alpha-Ti (P63/mmc) was studied in revPBE, where its density of states N(E) averaged over approximately EF ± 0.4 eV equals 1.274 states/eV per atom.

monoclinic PdPtGeSi (Pc) (2/2 SL) was studied in r2SCAN meta-GGA, where its volume per atom equals 15.6 A^3/atom.

hexagonal HfNbN2 (P-6m2) was studied in DFT (PBE), where its density of states N(E) averaged over approximately EF ± 0.4 eV equals 0.358 states/eV per atom.

Within DFT (PBE), half-Heusler GdPtBi is found to have a volume per atom of 26.1 A^3/atom.

Within HSEsol, a 2D slab of ZrS2 (bilayer, 180° twist, S above subsurface S) is found to have a calculated band-gap energy of 1.77 eV.

Within PBE+D3(BJ), a sheet of CdCl2 (two layers, parallel, Cl over a deeper Cl) is found to have an EA of 4.19 eV.

Within PET-MAD-S 1.6 (machine-learned potential), In2PSb (P-4m2) is found to have a volume per atom of 30.1 A^3/atom.

ZnMnSe2 (P3m1) was studied in DFT (PBE), where its mass density equals 4.654 g cm⁻³, its ⟨dNN⟩ equals 2.514 Å, its lattice parameter a equals 4.117 Å, its c-axis lattice parameter equals 13.53 Å and its average distance d_avg from Se to the 4 nearest atoms equals 2.527 Å. When Zn0.5Mn0.5Se (alloy, wurtzite, P63mc) is measured, the density is 4.7869 g/cm³ (X-ray density, X-ray diffraction).